{"formula": "PSG with a 1:8 P:Si atomic ratio (modeled as Si32P4O74)", "case": "reaction Si-O + HBr → Si-Br + H-O of one molecule with one Si-O bond, at one 1.63 Å bond picked for a low product, with the attacked Si bonded to 4 O, and the leaving O to 2 Si at an angle of 137° to the bond, in the product", "xc": "r2SCAN+rVV10", "remark": "the glass is a bond-switching model", "q_Bader(attacked Si) [e]": 3.15, "Bader charge of the leaving oxygen [e]": -1.46, "Bader charge on the Br atom of the molecule [e]": -0.68, "atoms-in-molecules (AIM) net charge of the transferred hydrogen [e]": 0.66}
{"formula": "isolated neutral Fe–Hf diatomic system", "case": "lowest electronic state found, unrestricted calculation", "xc": "scalar-relativistic ωB97M-V", "remark": "unlike r2SCAN's", "net unpaired electron count at an internuclear distance of 0.3 Å": 2}